Simulation summary

formula; space group; theory; result
hexagonal MgBeSi2C3; P63/mmc; DFT-r2SCAN; "density 3.08 g/cm³; energy above competing phases 95 meV/atom; cohesive energy 5.52 eV/atom"
tetragonal CsSnTe2; I4/mcm; r²SCAN+rVV10; "density 5.38 g/cm³; energy above competing phases 45 meV/atom; cohesive energy 3.00 eV/atom; states at Fermi level 0.31 per eV per atom"
tetragonal Zr8Nb8SnSb7; P4mm; DFT-r2SCAN; "density 7.98 g/cm³; energy above competing phases 1 meV/atom; cohesive energy 5.53 eV/atom; states at Fermi level 0.54 per eV per atom"
monoclinic KTaMoO6; Cc; DFT-r2SCAN; "density 4.72 g/cm³; energy above competing phases 7 meV/atom; cohesive energy 6.07 eV/atom"
tetragonal CuHgBeGaTe4; I-4; r²SCAN+rVV10; "density 6.49 g/cm³; energy above competing phases 11 meV/atom; cohesive energy 3.03 eV/atom"
rhombohedral CaSnTe2; R-3m; r²SCAN+rVV10; "density 5.31 g/cm³; energy above competing phases 52 meV/atom; cohesive energy 3.72 eV/atom"
trigonal Ba2Ce4Ru11; P-3m1; DFT-r2SCAN; "density 9.31 g/cm³; cohesive energy 5.30 eV/atom; states at Fermi level 0.852 per eV per atom"
monoclinic ZrTi2N3; C2/m; DFT-r2SCAN; "density 6.10 g/cm³; energy above competing phases 57 meV/atom; cohesive energy 6.79 eV/atom; states at Fermi level 0.40 per eV per atom"